formula  system  theory  remark  result
the reaction Ru(EtCp)(dmpd)* + O* → Ru(CH3C(CH2)CC(CH2)CH3)(EtCp)* + OH* on Ru(10-11)  dmpd: 2,4-dimethylpentadienyl  r2SCAN+rVV10//rev-vdW-DF2  this method puts whole depositions too far uphill  reaction energy E_rxn, non-interacting separate adsorbates -2.69 eV
bare Si(111), with adatoms and rest atoms (2×2)  etch step Cl2(g) → 2 Cl (each on 1 Si) (Cl2 breaking its Cl-Cl bond), 1.54 nm² supercell  rev-vdW-DF2//r2SCAN+rVV10  not checked against measurements  E(product) − E(separated reactants) -5.02 eV
α-cristobalite SiO2(101) with 4.9 single silanols per nm²  reaction O-H* + Hf(NEtMe)4 → O-Hf(NEtMe)3* + HNEtMe (first ligand exchange), 1.63 nm² cell  ωB97M-V//r2SCAN+rVV10  not checked against measurements; other bonds change too  E_rxn (separated products vs. separated reactants) -2.80 eV; energy of the adsorbed products relative to the separated reactants, before desorption -3.04 eV; desorption energy of the gaseous product 0.24 eV
Rh(CH₃C(O)CHC(CH₂)O)* → Rh* + CH₃C(O)CHC(CH₂)O* on Rh(211)  -  RPBE//rev-vdW-DF2  this method puts whole depositions too far uphill  reaction energy E_rxn, non-interacting separate adsorbates 0.27 eV
surface reaction MoO(NH₂)Cl₃(ads) → MoOCl₃(ads) + NH₂(ads) on Mo/N-terminated β-Mo₂N(001)  -  rev-vdW-DF2  this method puts whole depositions too far uphill  reaction energy E_rxn, non-interacting separate adsorbates -0.22 eV
bare Mo(110) surface  reaction MoOCl4 → MoOCl3* + Cl* at a full inhibitor layer of aniline (bound by aniline → C6H6N* + ½ H2; 2.6 per nm²), surface cell area 1.54 nm²  rev-vdW-DF2//r2SCAN+rVV10  not checked against measurements; the inhibitors move aside, over an unknown barrier  ΔE_rxn (separated reactants → adsorbed products) -1.36 eV
surface reaction cyclo[CH₂CH₂CHCHCH₂CHCHCH](ads) → cyclo[CH₂CHCHCH₂CHCHCHCH](ads) + H(ads) on Cu(111)  -  r2SCAN+rVV10//rev-vdW-DF2  not checked against measurements  reaction energy E_rxn, non-interacting separate adsorbates 0.09 eV
amorphous Al2O3 with 7.2 OH per nm²  reaction Mo(CO)6 → Mo(CO)5* + CO at a full inhibitor layer of (dimethylamino)dimethyl(octyl)silane (bound by SiMe2(nOct)(NMe2) + H* → SiC10H23* + C2H7N; 2.7 per nm²), less one molecule per cell,, 1.11 nm² cell  r2SCAN+rVV10  not checked against measurements; one patch of a glass that a learned potential made; the separated products may be too high; the slab has a lower form  reaction energy including product desorption, relative to the separated reactants 0.89 eV
a-ZrO₂  reaction Zr-O + H2O → Zr-OH + H-O of one molecule with one Zr-O bond, for one 2.01 Å Zr–O bond chosen for its low-energy transition state, attacked Zr coordinated by 7 O, leaving O by 2 Zr, Zr–O–Zr angle 150°  r2SCAN on r2SCAN+rVV10 geometries  the same calculation in r2SCAN+rVV10 missed its lab check on reaction energies; a learned potential made the glass; other bonds change too; the search is unsure in glasses with a metal; the molecule falls apart with next to no barrier; the attacked bond doesn't fully break  E(product) − E(empty glass) − E(free molecule) -0.41 eV
H-covered Si(001)-2×1, strained by −1.5% in its plane  reaction Sn (second layer) + Si (top layer) → Sn (top layer) + Si (second layer) (direct exchange between the top two layers; the two bonded atoms swap places directly, with no adatom or vacancy to help), 2.29 nm² supercell  RPBE//r2SCAN+rVV10  not checked against measurements  reaction energy ΔE -0.06 eV
surface reaction OH(ads) → H(ads) + O(ads) on Si-terminated CoSi₂(111)  -  rev-vdW-DF2  not checked against measurements  reaction energy E_rxn, non-interacting separate adsorbates 0.22 eV
surface decomposition of MoOBr₄* to MoOBr₃* + Br* on the Si termination of tetragonal-phase MoSi₂(112)  -  r2SCAN+rVV10//rev-vdW-DF2  this method puts whole depositions too far uphill; the surface itself rearranges  reaction energy E_rxn, non-interacting separate adsorbates -1.51 eV
the reaction CH3N(CH)CH3* → CH3N(CH)CH2* + H* on Ir(111)  -  r2SCAN+rVV10//rev-vdW-DF2  not checked against measurements  reaction energy E_rxn, non-interacting separate adsorbates -0.20 eV
clean (111) surface of bixbyite In₂O₃  ligand transfer O* + SOCl2 → O-SOCl* + Cl*, which hands Cl to a top In atom (originally bonded to 5 O), 1.78 nm² supercell  RPBE//r2SCAN+rVV10  not checked against measurements; the ligand ends on another atom  E(product) − E(separated reactants) -1.15 eV; reaction energy ΔE = E(product) − E(separated reactants), most favorable site found -1.31 eV
the reaction Ni(EtCp)2* → Ni(EtCp)* + (EtCp)* on Al/Ni-terminated NiAl(110)  -  optB88-vdW//rev-vdW-DF2  this method puts whole depositions too far uphill  reaction energy E_rxn, non-interacting separate adsorbates -1.54 eV
elementary step CCCHCH(O)O* + * → CHCC* + HCOO* on W(110)  -  r2SCAN+rVV10//rev-vdW-DF2  not checked against measurements  reaction energy E_rxn, non-interacting separate adsorbates 0.07 eV
the reaction TiBr4* + AlCl3* → AlBrCl3* + TiBr3* on Al-terminated γ-TiAl(110)  -  RPBE//rev-vdW-DF2  this method puts whole depositions too far uphill; may include the slab's own magnetism  reaction energy E_rxn, non-interacting separate adsorbates 0.55 eV
m-HfO₂(1̄11) fluorinated to 18.3 F per nm²  etch step *HfF5 + *O + HF(g) + H2O(g) → *HfF5-F + *O-H + H2O(g) (HF splitting its H-F bond over HfF5 and O, with H2O as the proton's relay), 1.31 nm² supercell  rev-vdW-DF2//r2SCAN+rVV10  not checked against measurements; other bonds change too; the product isn't quite the equation's; the surface is metastable, as it has a lower form  reaction energy at infinite separation of both reactants and products 0.30 eV; ΔE from separated reactants to adsorbed products, prior to desorption -0.40 eV; product desorption energy 0.70 eV
reaction CO* → C* + O* on Si-terminated MnP-type RhSi(011) (axes b < a < c)  -  r2SCAN+rVV10//rev-vdW-DF2  not checked against measurements  reaction energy E_rxn, non-interacting separate adsorbates 1.52 eV
reaction Ti(CH3CH(CH3)O)2(NH)* → Ti(CH3CH(CH3)OH)(CH3CH(CH3)O)N* on N/Ti-terminated TiN(100)  -  r2SCAN+rVV10//rev-vdW-DF2  this method puts whole depositions too far uphill  reaction energy E_rxn, non-interacting separate adsorbates 1.72 eV
surface reaction SiHCH₂CHCH₂* → SiCH₂CHCH₂* + H* on the Si-terminated IrSi(011) surface (axes b < a < c)  -  rev-vdW-DF2  not checked against measurements  reaction energy E_rxn, non-interacting separate adsorbates 0.01 eV
NH₂/OH/NH-terminated amorphous Si₂N₂O (1.7, 3.4 and 3.4 groups/nm², respectively)  reaction BuSH → SBu* + H* (by S-H scission, opening one of the surface's Si-N bonds; BuSH = butanethiol), surface cell area 1.18 nm²  HSE06-D3(BJ)//r2SCAN+rVV10  not checked against measurements; its edge-sharing tetrahedra may be unusually reactive; one patch of a glass that a learned potential made; the slab has a lower form  ΔE_rxn (separated reactants → adsorbed products) -0.95 eV
NH₃* dissociation to NH₂* + H* over the Ru/Si-terminated CsCl-type RuSi(110) slab  -  rev-vdW-DF2  not checked against measurements  reaction energy E_rxn, non-interacting separate adsorbates 0.46 eV